DFT results

With PBEsol, we obtain for orthorhombic hafnium zirconium titanium oxide (HfZrTi2O8) (space group No. 21) (-1.6% uniaxial strain along [001]) (remark: doubtful) an electron effective mass of 0.75 mₑ.